formula	space group	case	functional	result
Al1 Au2 Y3	P4/mmm	-	PBEsol	density of states N(E) averaged over approximately EF ± 0.4 eV 0.637 states/eV per atom; polycrystalline shear modulus in the Voigt-Reuss-Hill approximation 34.98 GPa; E_Hill 92.23 GPa; elastic stiffness coefficient c11 119.7 GPa; elastic stiffness coefficient c12 66.31 GPa; elastic stiffness coefficient c13 68.99 GPa
Ir1 N3 Sr3	P6₃/m	oxygen incorporated on the nitrogen sublattice, 1 out of 12	LDA	density of states N(E) averaged over approximately EF ± 0.4 eV 0.603 states/eV per atom
Ba1 Cu3 O4	Cmmm	titanium incorporated on the copper sublattice (site 1 of 2), 1 out of 12	PBEsol	density of states N(E) averaged over approximately EF ± 0.4 eV 0.313 states/eV per atom; spin polarization around the Fermi energy -7.09 %; net spin magnetic moment per cell 4.319 μB
Mg2 Pd8 Zn1	P4/mmm	platinum incorporated on the palladium sublattice (site 1 of 3), 1 out of 32	r²SCAN+SOC	density of states N(E) averaged over approximately EF ± 0.4 eV 0.679 states/eV per atom